{"formula": "Sc2Os5B4", "sg": "Pbam", "xc": "r2SCAN", "elongation of the Wulff shape": 1.04, "equilibrium crystal shape (ECS) flatness": 1.19, "surface area fraction of the dominant form on the equilibrium crystal shape [%]": 37, "Wulff-averaged surface energy [J/m²]": 2.463, "formation energy of a 5 nm nanoparticle [eV per atom]": -0.293, "sphericity of the Wulff shape": 0.93}
{"formula": "WC-type zirconium monotelluride", "xc": "r2SCAN", "remark": "with most of the surface rearranged", "elongation of the Wulff shape": 1.44, "equilibrium crystal shape (ECS) flatness": 1, "surface area fraction of the dominant form on the equilibrium crystal shape [%]": 69, "Wulff-averaged surface energy [J/m²]": 1.01, "formation energy of a 5 nm nanoparticle [eV per atom]": -0.847, "sphericity of the Wulff shape": 0.95}
{"formula": "TaRuB", "sg": "Pmma", "xc": "r2SCAN", "elongation of the Wulff shape": 1.03, "equilibrium crystal shape (ECS) flatness": 1.01, "surface area fraction of the dominant form on the equilibrium crystal shape [%]": 39, "Wulff-averaged surface energy [J/m²]": 2.961, "formation energy of a 5 nm nanoparticle [eV per atom]": -0.389, "sphericity of the Wulff shape": 0.95}
{"formula": "tetragonal KCu₂Se₂", "sg": "I4/mmm", "xc": "r2SCAN+rVV10", "elongation of the Wulff shape": 1, "equilibrium crystal shape (ECS) flatness": 1.305, "Wulff-averaged surface energy [J/m²]": 0.43, "formation energy of a 5 nm nanoparticle [eV per atom]": -0.566, "sphericity of the Wulff shape": 0.88}
{"formula": "monoclinic GdLu₃S₆", "sg": "P2₁/m", "xc": "r2SCAN", "elongation of the Wulff shape": 1.1, "equilibrium crystal shape (ECS) flatness": 1.13, "surface area fraction of the dominant form on the equilibrium crystal shape [%]": 26, "Wulff-averaged surface energy [J/m²]": 0.74, "formation energy of a 5 nm nanoparticle [eV per atom]": -2.199, "sphericity of the Wulff shape": 0.90}
{"formula": "tetragonal MnCoGa", "sg": "I4mm", "xc": "r2SCAN", "elongation of the Wulff shape": 1, "equilibrium crystal shape (ECS) flatness": 1.05, "surface area fraction of the dominant form on the equilibrium crystal shape [%]": 39, "Wulff-averaged surface energy [J/m²]": 1.667, "formation energy of a 5 nm nanoparticle [eV per atom]": -0.083, "sphericity of the Wulff shape": 0.92}
{"formula": "rhombohedral Ti₂In₂N", "sg": "R3̄m", "xc": "r2SCAN+rVV10", "elongation of the Wulff shape": 1, "equilibrium crystal shape (ECS) flatness": 1.28, "surface area fraction of the dominant form on the equilibrium crystal shape [%]": 54, "Wulff-averaged surface energy [J/m²]": 1.189, "formation energy of a 5 nm nanoparticle [eV per atom]": -0.805, "sphericity of the Wulff shape": 0.87}
{"formula": "Ru7IrO16", "sg": "Immm", "xc": "r2SCAN", "elongation of the Wulff shape": 1.11, "equilibrium crystal shape (ECS) flatness": 1.02, "Wulff-averaged surface energy [J/m²]": 1.477, "formation energy of a 5 nm nanoparticle [eV per atom]": -1.036, "sphericity of the Wulff shape": 0.90}
{"formula": "Ag3Hg2In3Te8", "sg": "P-4", "xc": "r2SCAN+rVV10", "elongation of the Wulff shape": 1, "equilibrium crystal shape (ECS) flatness": 1.44, "surface area fraction of the dominant form on the equilibrium crystal shape [%]": 37, "Wulff-averaged surface energy [J/m²]": 0.325, "formation energy of a 5 nm nanoparticle [eV per atom]": -0.188, "sphericity of the Wulff shape": 0.87}
{"formula": "Zr4ZnGa", "sg": "I422", "xc": "r2SCAN", "elongation of the Wulff shape": 1, "equilibrium crystal shape (ECS) flatness": 1.08, "Wulff-averaged surface energy [J/m²]": 1.78, "formation energy of a 5 nm nanoparticle [eV per atom]": -0.079, "sphericity of the Wulff shape": 0.97}
{"formula": "orthorhombic Zr₃IrS", "sg": "Cmcm", "xc": "r2SCAN", "elongation of the Wulff shape": 1.07, "equilibrium crystal shape (ECS) flatness": 1.19, "surface area fraction of the dominant form on the equilibrium crystal shape [%]": 36, "Wulff-averaged surface energy [J/m²]": 1.543, "formation energy of a 5 nm nanoparticle [eV per atom]": -0.946, "sphericity of the Wulff shape": 0.93}
{"formula": "YIrSi3", "sg": "I4mm", "xc": "r2SCAN", "elongation of the Wulff shape": 1.2, "equilibrium crystal shape (ECS) flatness": 1, "surface area fraction of the dominant form on the equilibrium crystal shape [%]": 23, "Wulff-averaged surface energy [J/m²]": 1.43, "formation energy of a 5 nm nanoparticle [eV per atom]": -0.638, "sphericity of the Wulff shape": 0.96}
{"formula": "orthorhombic HfNiBi", "sg": "Pmma", "xc": "r2SCAN", "elongation of the Wulff shape": 1.14, "equilibrium crystal shape (ECS) flatness": 12.84, "surface area fraction of the dominant form on the equilibrium crystal shape [%]": 87, "Wulff-averaged surface energy [J/m²]": 0.214, "sphericity of the Wulff shape": 0.38}
{"formula": "hexagonal zirconium monoxide", "sg": "P6̄2m", "xc": "r2SCAN+rVV10", "elongation of the Wulff shape": 1, "equilibrium crystal shape (ECS) flatness": 1.118, "surface area fraction of the dominant form on the equilibrium crystal shape [%]": 57, "Wulff-averaged surface energy [J/m²]": 1.98, "formation energy of a 5 nm nanoparticle [eV per atom]": -2.769, "sphericity of the Wulff shape": 0.93}
{"formula": "tetragonal Sc₂Au₂Sn", "sg": "P4/mbm", "xc": "r2SCAN+rVV10", "elongation of the Wulff shape": 1, "equilibrium crystal shape (ECS) flatness": 1.02, "surface area fraction of the dominant form on the equilibrium crystal shape [%]": 32, "Wulff-averaged surface energy [J/m²]": 1.39, "formation energy of a 5 nm nanoparticle [eV per atom]": -0.596, "sphericity of the Wulff shape": 0.96}
{"formula": "monoclinic Sb₂AsSe₂", "sg": "C2/m", "xc": "r2SCAN+D4", "elongation of the Wulff shape": 1.06, "equilibrium crystal shape (ECS) flatness": 1.82, "surface area fraction of the dominant form on the equilibrium crystal shape [%]": 41, "Wulff-averaged surface energy [J/m²]": 0.37, "formation energy of a 5 nm nanoparticle [eV per atom]": -0.111, "sphericity of the Wulff shape": 0.87}